Relaxed structures from a DFT study of interstitial H near the interface of HfO2 on In-terminated InAs(001)

They can include metastable forms and reference structures, such as a clean host or a free molecule. Learned potentials proposed many of the starting structures, and made any amorphous part.

A periodic cell (As40H3Hf42In48O95, charge -1), relaxed in r2SCAN:
228
Lattice="12.2171 0 0 0 12.2171 0 -0.5656 0.4822 28.2393" pbc="T T T"
O 0.856 0.732 0.038
In 12.014 2.759 0.245
In 5.888 3.242 0.191
In 8.614 6.884 0.397
In 9.274 11.909 0.44
In 2.849 0.117 0.718
In 2.749 6.528 0.764
As 10.659 7.967 1.602
As 1.192 4.636 1.706
As 7.357 4.897 1.692
As 7.346 10.792 1.782
As 10.351 1.618 1.851
As 4.55 1.679 1.926
As 4.523 8.034 1.863
As 1.295 10.691 2.019
In 2.877 3.251 3.246
In 11.896 6.232 3.205
In 9.016 9.29 3.241
In 8.837 3.302 3.266
In 5.96 0.11 3.433
In 11.989 0.132 3.361
In 5.89 6.335 3.36
In 2.885 9.284 3.504
As 1.332 1.722 4.8
As 10.43 4.737 4.816
As 4.325 4.794 4.839
As 1.261 7.683 4.831
As 7.476 7.831 4.845
As 7.436 1.727 4.886
As 10.427 10.847 4.866
As 4.408 10.857 4.971
In 12.007 3.223 6.342
In 11.993 9.288 6.332
In 2.822 0.207 6.377
In 8.943 0.169 6.414
In 5.847 3.245 6.358
In 2.791 6.255 6.425
In 8.939 6.27 6.374
In 5.955 9.319 6.438
As 1.325 10.821 7.845
As 4.319 1.741 7.912
As 10.498 1.691 7.895
As 7.371 4.777 7.878
As 4.363 7.797 7.904
As 10.471 7.786 7.895
As 1.249 4.758 7.955
As 7.458 10.848 7.984
In 5.838 0.175 9.406
In 8.932 3.249 9.352
In 2.859 9.346 9.434
In 12 12.305 9.382
In 2.801 3.255 9.475
In 5.87 6.289 9.457
In 11.968 6.323 9.503
In 8.983 9.261 9.503
As 7.392 1.737 10.84
As 1.245 1.661 10.896
As 10.347 4.809 10.947
As 4.298 4.841 10.992
As 7.388 7.776 11.038
As 1.301 7.888 11
As 10.612 10.722 10.982
As 4.392 10.838 10.978
In 8.881 12.255 12.196
In 11.89 3.216 12.346
In 5.899 3.289 12.386
In 2.822 12.405 12.408
In 8.873 6.266 12.638
In 2.776 6.389 12.573
In 5.952 9.373 12.607
In -0.051 9.362 12.767
As 10.207 1.682 13.708
As 4.356 1.769 13.804
As 1.28 4.623 13.859
As 7.712 10.784 13.965
As 7.282 4.698 14.177
As 10.579 7.627 14.161
As 4.277 7.968 14.156
As 1.506 11.047 14.229
In 5.937 12.353 15.062
In 11.76 0.35 15.274
In 8.527 2.734 15.484
In 2.898 3.221 15.496
In 11.638 5.519 15.466
In 5.495 6.092 15.528
In 9.463 9.303 15.82
In 3.24 9.719 15.958
O 11.072 10.72 16.018
O 10.213 4.084 16.057
O 3.773 5.034 16.141
O 5.155 10.797 16.216
O 6.735 1.599 16.407
H 1.376 3.387 16.61
O 3.065 1.48 16.744
O -0.244 1.687 16.9
H 8.126 9.331 16.9
O 9.36 1.778 17.205
O 1.59 9.203 17.319
O 8.473 6.558 17.639
O 10.871 8.367 17.555
O 11.827 5.427 17.667
O 5.639 6.385 17.69
Hf -0.213 10.141 17.73
Hf 10.766 3.199 17.785
O 4.147 9.069 17.839
Hf 1.567 1.756 17.888
O 5.018 3.497 18.026
Hf 5.845 1.813 18.192
Hf 3.994 5.221 18.189
Hf 5.709 10.374 18.164
O 0.854 11.875 18.251
Hf 10.276 6.719 18.491
O 7.554 11.4 18.519
O 4.917 12.264 18.521
O 10.137 10.913 18.589
O 2.411 3.832 18.688
Hf 9.084 0.511 18.779
O 2.337 6.502 18.759
Hf 7.129 6.838 18.991
O 6.951 8.899 18.996
O 9.753 4.569 19.093
Hf 2.602 8.655 19.096
O 0.131 3.153 19.177
O 7.527 2.008 19.28
Hf 0.805 5.208 19.399
O 10.057 2.118 19.646
O 2.47 1.193 19.668
O 0.46 9.619 19.664
Hf 8.673 9.979 19.714
O 9.064 7.788 19.868
O 2.925 10.526 19.85
O 11.789 6.853 19.982
O 7.266 5.102 20.081
O 4.333 4.945 20.186
O 4.388 7.847 20.181
O 5.37 10.442 20.244
Hf 8.471 3.498 20.28
Hf 1.267 11.588 20.301
O 4.886 1.948 20.42
Hf 3.209 3.135 20.474
Hf 4.261 12.109 20.456
O 11.74 12.535 20.564
O 9.017 11.864 20.727
O 2.07 4.996 21.05
Hf 11.562 2.409 21.06
O 1.865 7.884 21.124
O 10.241 9.57 21.24
Hf -0.022 8.462 21.271
O -0.293 4.507 21.442
Hf 3.471 6.498 21.428
O 6.906 7.327 21.468
Hf 5.622 8.906 21.498
O 1.384 2.574 21.721
O 7.691 9.784 21.698
O 2.679 12.231 21.835
O 5.858 12.393 21.836
O 9.716 3.243 21.971
O 6.968 3.302 22.001
Hf 8.896 7.985 22.01
O 8.882 5.88 22.061
Hf 10.61 11.542 22.059
O 0.423 10.47 22.173
Hf 6.909 5.323 22.301
O 3.767 2.994 22.465
O 5.024 5.697 22.55
Hf 5.524 1.995 22.568
O 10.868 7.471 22.644
O 11.267 1.227 22.699
Hf 10.559 5.121 22.811
O 4.203 8.117 22.769
Hf 1.401 4.518 22.941
Hf 7.183 11.431 23.105
O 5.601 10.15 23.222
Hf 2.343 1.455 23.258
O 2.747 5.898 23.358
O 9.06 12.313 23.361
Hf 9.852 1.977 23.936
O 0.074 5.699 23.855
O 8.618 8.08 23.977
O 10.848 10.662 24.031
O 4.084 1.007 24.11
O 6.701 1.09 24.056
O 11.104 3.552 24.132
O 1.82 3.157 24.338
O 6.871 5.346 24.337
Hf 0.728 10.6 24.345
O 1.033 0.428 24.367
Hf 4.546 6.159 24.462
Hf 4.275 9.281 24.54
O 9.83 5.759 24.69
O 0.392 8.599 24.694
O 2.742 10.581 24.734
Hf 10.603 7.837 24.802
O 8.409 3.042 24.877
O 7.792 10.571 24.926
O 5.783 7.844 25.045
O 3.218 7.672 25.279
O 4.141 4.542 25.443
O 10.638 0.983 25.506
Hf 11.577 4.833 25.733
Hf 7.492 8.626 25.706
Hf 9.637 11.236 25.65
Hf 7.011 1.84 25.917
Hf 8.248 4.894 25.87
O 9.73 9.159 26.037
O 5.072 10.457 26.049
Hf 3.926 12.257 26.006
Hf 1.363 7.389 26.096
O 1.379 5.355 26.175
Hf 0.331 1.016 26.288
Hf 2.531 3.677 26.301
O 11.535 6.842 26.267
O 0.18 11.123 26.309
O 2.427 1.451 26.515
O 8.222 0.511 26.63
O 0.262 3.143 26.586
O 8.094 6.783 26.596
O 5.29 1.281 26.689
O 6.903 3.654 26.947
O 10.026 4.36 26.977
H 2.895 6.718 27.417
O 1.024 8.469 27.738
O 6.938 8.925 27.652
O 10.071 11.198 27.673
O 3.502 11.486 27.862
O 3.357 4.074 28.003
In -0.417 10.022 28.154
In 5.177 10.105 28.21

A periodic cell (As40H3Hf42In48O95, charge -1), relaxed in r2SCAN:
228
Lattice="12.2171 0 0 0 12.2171 0 -0.5656 0.4822 28.2393" pbc="T T T"
O 0.92 0.733 0.055
In 5.893 3.259 0.233
In 12.089 2.75 0.283
In 8.618 6.884 0.419
In 9.299 11.908 0.45
In 2.866 0.073 0.795
In 2.776 6.516 0.757
As 10.675 7.958 1.597
As 1.231 4.632 1.719
As 7.375 4.9 1.698
As 10.381 1.616 1.838
As 7.366 10.791 1.775
As 4.575 1.664 1.935
As 4.542 8.025 1.852
As 1.291 10.656 2.043
In 11.918 6.229 3.207
In 9.037 9.288 3.243
In 2.91 3.236 3.264
In 8.865 3.298 3.257
In 5.995 0.104 3.444
In 12.001 0.128 3.372
In 5.912 6.336 3.368
In 2.907 9.254 3.511
As 1.365 1.699 4.79
As 10.455 4.727 4.798
As 4.362 4.783 4.835
As 1.288 7.66 4.831
As 7.506 7.822 4.836
As 7.474 1.725 4.873
As 4.432 10.837 4.947
As 10.45 10.835 4.865
In 12.047 3.219 6.316
In 12.026 9.277 6.329
In 2.856 0.178 6.37
In 8.971 0.167 6.41
In 5.89 3.235 6.359
In 2.821 6.228 6.424
In 8.974 6.262 6.365
In 5.977 9.308 6.423
As 1.367 10.792 7.846
As 4.355 1.718 7.885
As 10.548 1.689 7.864
As 1.286 4.728 7.941
As 7.416 4.768 7.876
As 4.396 7.774 7.886
As 10.51 7.771 7.881
As 7.473 10.844 7.949
In 9.01 3.255 9.332
In 5.892 6.269 9.45
In 2.881 9.286 9.437
In -0.174 12.306 9.358
In 5.867 12.376 9.382
In 2.841 3.22 9.452
In 12.023 6.314 9.48
In 9.01 9.27 9.453
As 7.455 1.723 10.78
As 1.29 1.645 10.904
As 10.661 10.702 10.93
As 4.319 4.803 10.981
As 10.431 4.8 10.953
As 1.339 7.831 11.039
As 7.445 7.761 10.995
As 4.417 10.809 10.954
In 9.01 12.304 12.114
In 6.014 3.316 12.311
In 11.946 3.194 12.373
In 2.818 12.325 12.404
In 5.964 9.311 12.54
In 2.805 6.313 12.616
In 8.93 6.268 12.609
In -0.019 9.368 12.755
As 4.501 1.68 13.663
As 10.237 1.696 13.735
As 7.723 10.841 13.828
As 1.23 4.609 14.031
As 7.355 4.674 14.146
As 10.573 7.678 14.184
As 4.342 7.921 14.152
As 1.53 11.036 14.308
In 6.07 12.404 15.089
In 3.078 3.169 15.22
In 11.856 0.452 15.288
In 8.514 2.692 15.494
In 11.454 5.513 15.504
In 5.617 6.081 15.502
In 9.318 9.534 15.566
In 3.445 9.809 15.825
O 3.91 4.906 16.087
O 11.003 10.85 16.063
O 10.024 4.121 16.178
O 5.356 10.821 16.244
O 6.673 1.692 16.497
O 2.737 1.738 16.643
O -0.156 2.022 16.81
H 1.125 8.218 16.925
H 8.288 9.371 16.953
O 9.416 1.671 17.227
O 1.434 9.064 17.274
O 10.928 8.364 17.639
O 11.767 5.378 17.718
O 5.588 6.366 17.684
O 8.42 6.542 17.675
Hf 10.685 3.213 17.849
O 4.053 9.152 17.803
Hf 11.781 10.204 17.788
Hf 1.444 1.696 18.028
Hf 3.849 5.306 18.075
Hf 5.68 10.385 18.201
Hf 5.807 1.83 18.296
O 4.673 3.382 18.336
O 0.788 11.914 18.271
Hf 10.228 6.73 18.513
O 4.879 12.294 18.513
O 2.253 3.935 18.575
O 7.508 11.405 18.591
O 2.267 6.572 18.678
O 10.088 10.923 18.674
Hf 9.024 0.537 18.852
Hf 7.065 6.809 19.013
O 6.874 8.89 19.041
O 0.091 3.088 19.227
O 9.737 4.603 19.189
Hf 2.6 8.678 19.163
O 7.523 2.046 19.305
Hf 0.735 5.159 19.451
O 2.567 1.291 19.697
O 10.002 2.136 19.688
O 0.474 9.628 19.679
Hf 8.595 9.968 19.767
O 2.886 10.604 19.767
O 9.005 7.797 19.876
O 11.746 6.873 20
O 4.333 5.139 20.071
O 7.206 5.082 20.093
O 4.305 7.936 20.187
Hf 3.441 3.241 20.252
O 5.315 10.472 20.28
O 5.015 1.912 20.445
Hf 8.454 3.526 20.354
Hf 1.209 11.515 20.417
Hf 4.221 12.145 20.483
O 11.716 12.536 20.57
O 8.972 11.861 20.797
O 2.114 4.943 21.006
Hf 11.527 2.393 21.123
O 1.837 7.879 21.134
O 10.215 9.548 21.25
Hf -0.071 8.434 21.272
O -0.307 4.546 21.401
Hf 3.452 6.512 21.444
O 6.863 7.311 21.489
Hf 5.611 8.922 21.516
O 7.663 9.768 21.711
O 1.229 2.539 21.829
O 2.634 12.179 21.846
O 5.805 12.372 21.905
O 9.712 3.249 22.02
O 8.869 5.855 22.042
Hf 8.871 7.957 22.025
O 6.957 3.306 22.052
Hf 10.565 11.524 22.105
O 0.393 10.471 22.173
O 3.715 2.955 22.293
Hf 6.891 5.32 22.359
O 4.986 5.624 22.532
Hf 5.489 1.984 22.608
O 11.184 1.177 22.719
O 10.847 7.454 22.655
Hf 10.552 5.111 22.823
O 4.221 8.078 22.781
Hf 1.402 4.485 22.9
Hf 2.308 1.473 23.239
O 5.588 10.127 23.239
Hf 7.154 11.44 23.164
O 2.722 5.897 23.336
O 9.037 12.277 23.449
O 0.077 5.663 23.843
Hf 9.844 1.964 24.005
O 8.596 8.068 23.98
O 4.082 1.073 24.085
O 6.69 1.079 24.089
O 11.112 3.526 24.134
O 10.839 10.632 24.051
O 1.006 0.432 24.35
O 1.871 3.179 24.327
O 6.84 5.368 24.364
Hf 0.724 10.6 24.384
Hf 4.53 6.156 24.452
Hf 4.267 9.274 24.567
O 9.822 5.75 24.681
O 0.381 8.592 24.693
O 2.745 10.597 24.714
Hf 10.589 7.839 24.814
O 8.383 3.047 24.88
O 7.753 10.55 24.959
O 5.76 7.831 25.071
O 3.194 7.668 25.262
O 4.134 4.542 25.425
O 10.647 0.967 25.543
Hf 11.577 4.821 25.732
Hf 7.475 8.603 25.732
Hf 9.608 11.223 25.659
Hf 7.003 1.843 25.949
Hf 8.257 4.886 25.908
O 9.705 9.149 26.043
Hf 3.912 12.267 26.004
Hf 1.352 7.376 26.101
O 5.053 10.451 26.056
O 1.367 5.345 26.188
Hf 0.353 1.005 26.313
Hf 2.534 3.674 26.302
O 11.523 6.833 26.26
O 0.227 11.112 26.326
O 2.429 1.463 26.46
O 8.22 0.507 26.634
O 0.26 3.129 26.581
O 8.103 6.777 26.609
O 5.28 1.275 26.688
O 6.907 3.654 26.969
O 10.016 4.359 26.962
H 2.897 6.718 27.395
O 1.026 8.456 27.735
O 6.933 8.915 27.663
O 10.088 11.196 27.663
O 3.491 11.501 27.848
O 3.373 4.08 27.991
In -0.415 10.004 28.181
In 5.177 10.112 28.224

A periodic cell (As40H3Hf42In48O95, charge -1), relaxed in r2SCAN:
228
Lattice="12.2171 0 0 0 12.2171 0 -0.5656 0.4822 28.2393" pbc="T T T"
O 0.782 0.705 0.005
In 11.97 2.748 0.218
In 5.876 3.233 0.197
In 8.594 6.873 0.422
In 9.249 11.902 0.507
In 2.82 0.146 0.668
In 2.726 6.515 0.777
As 10.643 7.945 1.624
As 1.169 4.615 1.706
As 7.338 4.891 1.708
As 7.321 10.769 1.817
As 10.345 1.624 1.879
As 4.532 1.671 1.923
As 4.506 8.025 1.869
As 1.296 10.708 1.997
In 2.875 3.249 3.236
In 11.888 6.22 3.211
In 8.827 3.311 3.276
In 9.018 9.285 3.256
In 5.937 0.111 3.437
In 11.998 0.133 3.359
In 5.88 6.337 3.366
In 2.875 9.3 3.49
As 1.342 1.721 4.802
As 10.418 4.746 4.83
As 4.321 4.79 4.837
As 1.248 7.699 4.821
As 7.42 1.734 4.883
As 7.475 7.828 4.851
As 10.435 10.85 4.867
As 4.395 10.858 4.977
In 12.024 3.243 6.319
In 12.001 9.304 6.342
In 2.826 0.212 6.387
In 8.95 0.187 6.388
In 5.85 3.257 6.366
In 2.782 6.263 6.394
In 8.938 6.284 6.389
In 5.962 9.33 6.423
As 10.513 1.716 7.855
As 4.319 1.756 7.923
As 1.262 4.77 7.943
As 7.367 4.794 7.896
As 4.358 7.801 7.861
As 10.484 7.797 7.906
As 1.334 10.834 7.869
As 7.463 10.873 7.956
In 8.982 3.279 9.323
In 5.86 0.194 9.391
In 12.023 0.162 9.362
In 5.821 6.302 9.441
In 2.884 9.329 9.419
In 2.805 3.277 9.479
In 12 6.337 9.501
In 8.987 9.302 9.471
As 7.429 1.774 10.797
As 1.246 1.72 10.933
As 10.406 4.8 10.946
As 4.408 10.846 10.948
As 10.632 10.782 10.92
As 4.275 4.859 11.027
As 7.35 7.82 10.964
As 1.361 7.863 11.011
In 8.961 12.348 12.148
In 5.982 3.355 12.343
In 2.832 12.403 12.367
In 11.914 3.253 12.455
In 8.889 6.337 12.497
In 5.924 9.36 12.582
In 2.754 6.358 12.679
In 0.001 9.444 12.66
As 4.471 1.731 13.685
As 10.231 1.696 13.772
As 10.587 7.745 13.897
As 7.661 10.906 13.865
As 1.168 4.697 14.114
As 7.366 4.756 14.116
As 4.305 7.961 14.185
As 1.558 11.068 14.212
In 5.958 12.406 15.16
In 11.858 0.398 15.308
In 3.04 3.221 15.254
In 9.419 9.549 15.399
In 8.543 2.809 15.516
In 5.614 6.114 15.526
In 11.406 5.721 15.582
O 11.216 10.646 15.924
In 3.272 9.714 15.979
O 3.925 4.933 16.083
O 10.114 4.166 16.152
O 5.168 10.818 16.235
O 6.671 1.753 16.436
O 2.768 1.745 16.63
H 10.866 7.067 16.687
O -0.125 1.917 16.825
H 8.472 9.278 16.823
O 9.394 1.801 17.178
O 1.594 9.206 17.304
O 5.633 6.345 17.667
O 8.437 6.469 17.672
Hf -0.192 10.195 17.741
O -0.354 5.156 17.812
O 4.183 9.049 17.83
Hf 10.773 3.217 17.851
Hf 1.503 1.678 18.062
Hf 3.892 5.304 18.104
Hf 5.794 10.35 18.189
Hf 5.842 1.835 18.274
O 4.719 3.385 18.331
O 10.589 8.738 18.255
O 7.636 11.346 18.258
O 0.905 11.903 18.295
O 10.309 11.224 18.375
Hf 10.256 6.616 18.484
O 4.985 12.274 18.52
O 2.317 3.899 18.591
Hf 9.027 0.522 18.747
O 2.332 6.536 18.744
O 7.111 8.883 18.857
Hf 7.114 6.801 19.036
Hf 2.635 8.673 19.107
O 9.752 4.584 19.186
O 7.533 2.04 19.285
O 0.167 2.985 19.252
Hf 9.064 9.775 19.263
Hf 0.802 5.111 19.488
O 2.661 1.271 19.703
O 10.035 2.109 19.663
O 0.575 9.615 19.681
O 2.985 10.579 19.801
O 11.813 6.825 19.945
O 9 7.58 19.928
O 4.395 5.129 20.078
O 7.236 5.056 20.123
O 4.374 7.933 20.232
O 5.46 10.436 20.24
Hf 3.515 3.219 20.264
Hf 8.477 3.488 20.337
O 5.085 1.899 20.445
Hf 1.283 11.473 20.447
O 9.063 11.663 20.533
Hf 4.313 12.106 20.476
O 11.79 12.5 20.569
O 2.196 4.867 21.046
Hf 11.563 2.337 21.113
O 1.858 7.835 21.144
O 10.245 9.482 21.083
Hf -0.052 8.372 21.22
O -0.271 4.519 21.392
Hf 3.482 6.51 21.445
O 6.858 7.318 21.48
Hf 5.628 8.935 21.588
O 1.246 2.501 21.86
O 2.701 12.145 21.86
O 5.849 12.356 21.925
O 9.731 3.225 21.998
Hf 8.849 8.016 21.989
O 7.653 9.744 21.977
Hf 10.51 11.49 21.986
O 7 3.28 22.074
O 8.866 5.864 22.112
O 0.39 10.428 22.169
O 3.757 2.883 22.314
Hf 6.911 5.308 22.337
O 5.001 5.595 22.549
Hf 5.544 1.957 22.63
O 10.855 7.475 22.638
O 11.186 1.115 22.697
Hf 10.565 5.098 22.798
O 4.231 8.037 22.832
Hf 1.427 4.451 22.912
Hf 2.342 1.43 23.234
Hf 7.139 11.359 23.223
O 8.951 12.339 23.175
O 5.439 10.189 23.26
O 2.735 5.87 23.355
O 0.08 5.641 23.829
Hf 9.786 1.941 23.896
O 8.623 8.019 24.015
O 10.747 10.621 23.982
O 4.084 1.031 24.148
O 11.097 3.494 24.107
O 6.685 1.072 24.158
O 1.901 3.138 24.346
Hf 0.644 10.582 24.327
O 6.851 5.352 24.373
O 1.025 12.628 24.369
Hf 4.54 6.152 24.456
Hf 4.214 9.268 24.598
O 9.833 5.709 24.686
O 0.369 8.586 24.707
Hf 10.585 7.81 24.796
O 2.654 10.533 24.78
O 8.397 3.018 24.914
O 7.812 10.545 25.01
O 5.767 7.849 25.077
O 3.193 7.629 25.304
O 10.578 0.949 25.475
O 4.139 4.547 25.463
Hf 11.578 4.797 25.703
Hf 7.503 8.574 25.72
Hf 9.681 11.188 25.749
Hf 8.246 4.876 25.877
Hf 7.023 1.823 25.989
Hf 3.927 12.275 26.032
Hf 1.335 7.371 26.104
O 9.761 9.116 26.084
O 5.035 10.464 26.065
O 1.368 5.331 26.178
Hf 0.281 1.016 26.254
Hf 2.53 3.672 26.305
O 11.526 6.8 26.252
O -0.018 11.104 26.262
O 2.395 1.417 26.564
O 0.254 3.114 26.559
O 8.106 6.755 26.631
O 8.227 0.48 26.695
O 5.275 1.3 26.749
O 6.912 3.655 26.987
O 10.038 4.326 26.98
H 2.865 6.699 27.433
O 0.997 8.456 27.748
O 6.922 8.902 27.669
O 10.027 11.146 27.773
O 3.5 11.48 27.884
O 3.345 4.065 28.017
In -0.452 9.979 28.183
In 5.168 10.093 28.22

A periodic cell (As40H3Hf42In48O95, charge +1), relaxed in r2SCAN:
228
Lattice="12.2171 0 0 0 12.2171 0 -0.5656 0.4822 28.2393" pbc="T T T"
O 0.902 0.728 0.052
In 5.895 3.259 0.233
In 12.067 2.75 0.272
In 8.616 6.88 0.417
In 9.294 11.897 0.456
In 2.863 0.081 0.772
In 2.768 6.518 0.764
As 10.668 7.955 1.612
As 1.22 4.628 1.722
As 7.378 4.893 1.716
As 7.358 10.782 1.787
As 10.375 1.612 1.851
As 4.566 1.666 1.937
As 4.536 8.027 1.867
As 1.297 10.666 2.05
In 11.909 6.221 3.213
In 2.899 3.234 3.264
In 8.862 3.289 3.277
In 9.027 9.281 3.252
In 5.982 0.102 3.444
In 11.999 0.127 3.377
In 5.904 6.332 3.372
In 2.904 9.261 3.522
As 1.358 1.701 4.813
As 10.449 4.725 4.829
As 4.351 4.778 4.847
As 1.275 7.665 4.843
As 7.459 1.717 4.897
As 7.495 7.818 4.858
As 10.444 10.832 4.877
As 4.428 10.844 4.978
In 12.035 3.211 6.337
In 12.013 9.276 6.339
In 2.842 0.181 6.391
In 8.966 0.157 6.416
In 5.875 3.235 6.37
In 2.81 6.231 6.421
In 8.956 6.257 6.384
In 5.973 9.304 6.44
As 4.34 1.726 7.921
As 10.536 1.673 7.891
As 7.394 4.765 7.904
As 4.382 7.771 7.9
As 10.494 7.772 7.907
As 1.351 10.791 7.871
As 1.272 4.741 7.959
As 7.48 10.833 7.984
In 8.991 3.241 9.337
In 2.877 9.288 9.441
In 12.027 12.294 9.383
In 5.861 12.372 9.394
In 2.817 3.235 9.47
In 5.874 6.277 9.463
In 12.001 6.31 9.497
In 9.002 9.254 9.495
As 7.451 1.71 10.804
As 1.265 1.652 10.917
As 4.294 4.823 11.012
As 10.405 4.792 10.96
As 1.331 7.834 11.049
As 7.407 7.767 11.035
As 10.65 10.694 10.987
As 4.419 10.796 10.961
In 8.952 12.263 12.17
In 5.992 3.307 12.305
In 11.914 3.19 12.378
In 2.822 12.33 12.367
In 2.783 6.33 12.642
In 8.922 6.274 12.599
In 5.948 9.334 12.595
In -0.021 9.343 12.774
As 4.494 1.663 13.644
As 10.216 1.683 13.738
As 7.71 10.814 13.925
As 1.214 4.6 14.021
As 7.346 4.683 14.122
As 10.552 7.665 14.184
As 4.279 7.96 14.184
As 1.513 11.056 14.252
In 5.991 12.368 15.111
In 3.056 3.139 15.182
In 11.814 0.42 15.304
In 8.507 2.708 15.492
In 11.473 5.532 15.506
In 5.606 6.104 15.454
In 9.365 9.482 15.676
O 3.928 4.878 16.018
In 3.239 9.743 15.952
O 11.057 10.793 16.046
O 10.039 4.133 16.152
O 5.161 10.832 16.233
O 6.684 1.708 16.447
O 2.725 1.718 16.606
O -0.152 2.009 16.778
H 8.236 9.315 16.974
O 9.412 1.674 17.196
O 1.57 9.222 17.332
O 5.613 6.322 17.63
H 1.683 6.839 17.634
O 10.927 8.338 17.604
O 11.804 5.381 17.688
O 8.424 6.528 17.661
Hf -0.28 10.106 17.736
Hf 10.682 3.189 17.816
O 4.136 9.096 17.822
Hf 1.449 1.679 18.012
Hf 3.918 5.211 18.011
Hf 5.693 10.391 18.183
Hf 5.857 1.825 18.278
O 4.68 3.359 18.294
O 0.785 11.948 18.288
O 2.204 6.61 18.42
Hf 10.226 6.715 18.506
O 7.537 11.402 18.536
O 4.918 12.315 18.503
O 2.237 3.955 18.576
O 10.125 10.889 18.626
Hf 9.088 0.484 18.827
Hf 7.065 6.805 18.998
O 6.888 8.888 19.028
Hf 2.609 8.798 19.137
O 0.079 3.04 19.211
O 9.784 4.595 19.175
O 7.552 2.035 19.288
Hf 0.637 5.045 19.502
O 2.6 1.332 19.674
O 10.011 2.125 19.664
O 0.47 9.642 19.688
Hf 8.638 9.95 19.727
O 2.893 10.674 19.728
O 9.015 7.778 19.859
O 4.291 5.179 20.016
O 11.751 6.842 19.992
O 7.218 5.069 20.061
O 4.312 7.931 20.165
O 5.312 10.483 20.246
Hf 3.423 3.239 20.258
Hf 8.464 3.514 20.34
O 5.026 1.947 20.434
Hf 1.192 11.523 20.425
Hf 4.235 12.176 20.468
O 11.696 12.521 20.569
O 8.99 11.838 20.76
O 2.088 5.009 20.967
O 1.851 7.872 21.04
Hf 11.511 2.347 21.132
O 10.229 9.527 21.232
Hf -0.068 8.411 21.26
O -0.324 4.507 21.383
Hf 3.47 6.542 21.445
O 6.868 7.303 21.467
Hf 5.624 8.928 21.484
O 7.673 9.764 21.693
O 1.244 2.547 21.788
O 2.632 12.195 21.822
O 5.801 12.386 21.895
O 9.711 3.218 22.011
O 6.968 3.305 22.038
O 8.875 5.843 22.025
Hf 8.871 7.953 22.016
Hf 10.555 11.496 22.108
O 0.396 10.46 22.172
O 3.709 2.979 22.286
Hf 6.9 5.316 22.353
O 4.991 5.612 22.517
Hf 5.491 1.996 22.608
O 10.854 7.445 22.645
O 11.199 1.149 22.732
Hf 10.544 5.091 22.826
O 4.228 8.083 22.76
Hf 1.42 4.489 22.882
Hf 2.3 1.474 23.233
O 5.583 10.125 23.215
Hf 7.143 11.435 23.164
O 2.728 5.902 23.325
O 9.032 12.266 23.417
O 0.079 5.638 23.817
Hf 9.832 1.946 24.001
O 8.601 8.059 23.97
O 4.073 1.083 24.073
O 6.688 1.077 24.086
O 11.095 3.512 24.134
O 10.829 10.608 24.052
O 1.859 3.179 24.313
O 1.013 0.427 24.351
O 6.845 5.359 24.355
Hf 4.539 6.145 24.444
Hf 0.724 10.594 24.386
Hf 4.271 9.268 24.555
O 9.825 5.743 24.675
O 0.392 8.584 24.685
O 2.745 10.589 24.704
Hf 10.594 7.842 24.804
O 8.382 3.034 24.885
O 7.752 10.543 24.954
O 5.766 7.826 25.052
O 3.202 7.66 25.253
O 4.137 4.53 25.41
O 10.637 0.948 25.538
Hf 11.584 4.814 25.722
Hf 7.478 8.591 25.727
Hf 9.605 11.208 25.67
Hf 8.261 4.876 25.907
Hf 7 1.833 25.954
O 9.699 9.134 26.046
O 5.05 10.447 26.046
Hf 3.906 12.259 25.996
Hf 1.359 7.374 26.1
O 1.374 5.343 26.175
O 11.532 6.826 26.242
Hf 0.345 1.003 26.308
Hf 2.538 3.668 26.295
O 0.22 11.106 26.325
O 2.424 1.456 26.467
O 8.214 0.493 26.642
O 0.262 3.127 26.578
O 8.096 6.764 26.611
O 5.272 1.269 26.68
O 6.909 3.646 26.974
O 10.025 4.352 26.961
H 2.899 6.717 27.405
O 1.02 8.451 27.739
O 6.924 8.906 27.66
O 10.083 11.179 27.674
O 3.492 11.494 27.843
O 3.378 4.074 27.984
In -0.408 10.005 28.186
In 5.176 10.109 28.216
